{"formula": "Zn4B6O12Se", "sg": "I-43m", "case": "(1 1 0) slab, terminated by a half layer of B over 2 O, from the bulk band edges", "xc": "HSE", "conduction band minimum below the vacuum level [eV]": 2.28}
{"formula": "MnFe3B4", "sg": "Pmm2", "case": "(111) surface, ending in 2 B over MnFe", "xc": "r²SCAN", "electron work function [eV]": 4.90}